Simulation summary

a learned potential, harmonic, on a structure that the potential relaxed and DFT didn't gives Cs2CN4 (Pnma) a lowest Γ-point optical phonon frequency from a machine-learned potential (negative if imaginary) of 19 cm^-1, an ω_max(Γ) (MLIP, no LO-TO splitting) of 2095 cm^-1, a lowest phonon frequency at cell-doubling wavevectors from a machine-learning potential (negative if imaginary) of 10 cm^-1, a wavenumber of the largest imaginary mode from a machine-learned force field (written as negative, 0 if absent) of 0 cm^-1, an upper limit of the phonon spectrum predicted by an ML potential of 2114 cm^-1 and a MLIP-predicted mean phonon wavenumber of 399 cm^-1.
a learned potential, harmonic, on a structure that the potential relaxed and DFT didn't gives ZrH3 (Pm-3n) (element: H) a lowest Γ-point optical phonon frequency from a machine-learned potential (negative if imaginary) of 210 cm^-1, an ω_max(Γ) (MLIP, no LO-TO splitting) of 1383 cm^-1, a lowest phonon frequency at cell-doubling wavevectors from a machine-learning potential (negative if imaginary) of -32 cm^-1, a wavenumber of the largest imaginary mode from a machine-learned force field (written as negative, 0 if absent) of -32 cm^-1 and an upper limit of the phonon spectrum predicted by an ML potential of 1383 cm^-1.
a learned potential, harmonic, on a structure that the potential relaxed and DFT didn't gives SnTeF6 (Fdd2) a lowest Γ-point optical phonon frequency from a machine-learned potential (negative if imaginary) of 22 cm^-1, an ω_max(Γ) (MLIP, no LO-TO splitting) of 675 cm^-1, a lowest phonon frequency at cell-doubling wavevectors from a machine-learning potential (negative if imaginary) of 23 cm^-1, a wavenumber of the largest imaginary mode from a machine-learned force field (written as negative, 0 if absent) of 0 cm^-1, an upper limit of the phonon spectrum predicted by an ML potential of 675 cm^-1 and a MLIP-predicted mean phonon wavenumber of 242 cm^-1.
PET-MAD, harmonic (on a structure that the potential relaxed and DFT didn't) predicts that CsKPt (P63/mmc) (element: Cs) has a lowest Γ-point optical phonon frequency from a machine-learned potential (negative if imaginary) of 19 cm^-1, an ω_max(Γ) (MLIP, no LO-TO splitting) of 130 cm^-1, a lowest phonon frequency at cell-doubling wavevectors from a machine-learning potential (negative if imaginary) of -43 cm^-1, a wavenumber of the largest imaginary mode from a machine-learned force field (written as negative, 0 if absent) of -43 cm^-1 and an upper limit of the phonon spectrum predicted by an ML potential of 157 cm^-1.
a learned potential, harmonic, on a structure that the potential relaxed and DFT didn't gives CsNb2O6H (Cc) a lowest Γ-point optical phonon frequency from a machine-learned potential (negative if imaginary) of 44 cm^-1, an ω_max(Γ) (MLIP, no LO-TO splitting) of 3809 cm^-1, a lowest phonon frequency at cell-doubling wavevectors from a machine-learning potential (negative if imaginary) of 24 cm^-1, a wavenumber of the largest imaginary mode from a machine-learned force field (written as negative, 0 if absent) of 0 cm^-1, an upper limit of the phonon spectrum predicted by an ML potential of 3809 cm^-1 and a MLIP-predicted mean phonon wavenumber of 477 cm^-1.
a learned potential, harmonic, on a structure that the potential relaxed and DFT didn't gives BeVO2(PO4) (P1) a lowest Γ-point optical phonon frequency from a machine-learned potential (negative if imaginary) of 91 cm^-1, an ω_max(Γ) (MLIP, no LO-TO splitting) of 1174 cm^-1, a lowest phonon frequency at cell-doubling wavevectors from a machine-learning potential (negative if imaginary) of 45 cm^-1, a wavenumber of the largest imaginary mode from a machine-learned force field (written as negative, 0 if absent) of 0 cm^-1, an upper limit of the phonon spectrum predicted by an ML potential of 1264 cm^-1 and a MLIP-predicted mean phonon wavenumber of 529 cm^-1.
a learned potential, harmonic, on a structure that the potential relaxed and DFT didn't predicts that LiBF4 (Cmcm) has a lowest Γ-point optical phonon frequency from a machine-learned potential (negative if imaginary) of 105 cm^-1, an ω_max(Γ) (MLIP, no LO-TO splitting) of 1198 cm^-1, a lowest phonon frequency at cell-doubling wavevectors from a machine-learning potential (negative if imaginary) of 72 cm^-1, a wavenumber of the largest imaginary mode from a machine-learned force field (written as negative, 0 if absent) of 0 cm^-1, an upper limit of the phonon spectrum predicted by an ML potential of 1233 cm^-1 and a MLIP-predicted mean phonon wavenumber of 454 cm^-1.
a learned potential, harmonic, on a structure that the potential relaxed and DFT didn't predicts that MgB2N2 (R-3m) has a lowest Γ-point optical phonon frequency from a machine-learned potential (negative if imaginary) of 340 cm^-1, an ω_max(Γ) (MLIP, no LO-TO splitting) of 1200 cm^-1, a lowest phonon frequency at cell-doubling wavevectors from a machine-learning potential (negative if imaginary) of 210 cm^-1, a wavenumber of the largest imaginary mode from a machine-learned force field (written as negative, 0 if absent) of 0 cm^-1, an upper limit of the phonon spectrum predicted by an ML potential of 1206 cm^-1 and a MLIP-predicted mean phonon wavenumber of 644 cm^-1.
a learned potential, harmonic, on a structure that the potential relaxed and DFT didn't gives NaAuF4 (I4/mcm) (element: Na) a lowest Γ-point optical phonon frequency from a machine-learned potential (negative if imaginary) of 58 cm^-1, an ω_max(Γ) (MLIP, no LO-TO splitting) of 609 cm^-1, a lowest phonon frequency at cell-doubling wavevectors from a machine-learning potential (negative if imaginary) of 49 cm^-1, a wavenumber of the largest imaginary mode from a machine-learned force field (written as negative, 0 if absent) of 0 cm^-1, an upper limit of the phonon spectrum predicted by an ML potential of 657 cm^-1 and a MLIP-predicted mean phonon wavenumber of 267 cm^-1.
a learned potential, harmonic, on a structure that the potential relaxed and DFT didn't predicts that Cs2NaSbSe4 (I-42m) has a lowest Γ-point optical phonon frequency from a machine-learned potential (negative if imaginary) of 38 cm^-1, an ω_max(Γ) (MLIP, no LO-TO splitting) of 260 cm^-1, a lowest phonon frequency at cell-doubling wavevectors from a machine-learning potential (negative if imaginary) of 7 cm^-1, a wavenumber of the largest imaginary mode from a machine-learned force field (written as negative, 0 if absent) of 0 cm^-1, an upper limit of the phonon spectrum predicted by an ML potential of 269 cm^-1 and a MLIP-predicted mean phonon wavenumber of 113 cm^-1.
a learned potential, harmonic, on a structure that the potential relaxed and DFT didn't gives Ir2ZrIn (Fm-3m) a lowest Γ-point optical phonon frequency from a machine-learned potential (negative if imaginary) of 95 cm^-1, an ω_max(Γ) (MLIP, no LO-TO splitting) of 199 cm^-1, a lowest phonon frequency at cell-doubling wavevectors from a machine-learning potential (negative if imaginary) of 56 cm^-1, a wavenumber of the largest imaginary mode from a machine-learned force field (written as negative, 0 if absent) of -41 cm^-1 and an upper limit of the phonon spectrum predicted by an ML potential of 223 cm^-1.
a learned potential, harmonic, on a structure that the potential relaxed and DFT didn't gives NaAlSiSe4 (I222) (element: Na) a lowest Γ-point optical phonon frequency from a machine-learned potential (negative if imaginary) of 37 cm^-1, an ω_max(Γ) (MLIP, no LO-TO splitting) of 479 cm^-1, a lowest phonon frequency at cell-doubling wavevectors from a machine-learning potential (negative if imaginary) of 29 cm^-1, a wavenumber of the largest imaginary mode from a machine-learned force field (written as negative, 0 if absent) of 0 cm^-1, an upper limit of the phonon spectrum predicted by an ML potential of 502 cm^-1 and a MLIP-predicted mean phonon wavenumber of 194 cm^-1.
a learned potential, harmonic, on a structure that the potential relaxed and DFT didn't gives AgBe2ScS4 (R3m) a lowest Γ-point optical phonon frequency from a machine-learned potential (negative if imaginary) of -33 cm^-1, an ω_max(Γ) (MLIP, no LO-TO splitting) of 638 cm^-1, a lowest phonon frequency at cell-doubling wavevectors from a machine-learning potential (negative if imaginary) of -30 cm^-1, a wavenumber of the largest imaginary mode from a machine-learned force field (written as negative, 0 if absent) of -33 cm^-1 and an upper limit of the phonon spectrum predicted by an ML potential of 664 cm^-1.
PET-MAD, harmonic (on a structure that the potential relaxed and DFT didn't) gives CaZnB2 (R3m) a lowest Γ-point optical phonon frequency from a machine-learned potential (negative if imaginary) of 127 cm^-1, an ω_max(Γ) (MLIP, no LO-TO splitting) of 630 cm^-1, a lowest phonon frequency at cell-doubling wavevectors from a machine-learning potential (negative if imaginary) of 32 cm^-1 and an upper limit of the phonon spectrum predicted by an ML potential of 693 cm^-1.
a learned potential, harmonic, on a structure that the potential relaxed and DFT didn't predicts that Zr5Sb3Se (P63/mcm) has a lowest Γ-point optical phonon frequency from a machine-learned potential (negative if imaginary) of 66 cm^-1, an ω_max(Γ) (MLIP, no LO-TO splitting) of 295 cm^-1, a lowest phonon frequency at cell-doubling wavevectors from a machine-learning potential (negative if imaginary) of 53 cm^-1, a wavenumber of the largest imaginary mode from a machine-learned force field (written as negative, 0 if absent) of 0 cm^-1, an upper limit of the phonon spectrum predicted by an ML potential of 295 cm^-1 and a MLIP-predicted mean phonon wavenumber of 151 cm^-1.
a learned potential, harmonic, on a structure that the potential relaxed and DFT didn't predicts that Sr2Y5As5 (I4/mmm) (element: Sr) has a lowest Γ-point optical phonon frequency from a machine-learned potential (negative if imaginary) of 30 cm^-1, an ω_max(Γ) (MLIP, no LO-TO splitting) of 214 cm^-1, a lowest phonon frequency at cell-doubling wavevectors from a machine-learning potential (negative if imaginary) of 12 cm^-1, a wavenumber of the largest imaginary mode from a machine-learned force field (written as negative, 0 if absent) of 0 cm^-1, an upper limit of the phonon spectrum predicted by an ML potential of 220 cm^-1 and a MLIP-predicted mean phonon wavenumber of 142 cm^-1.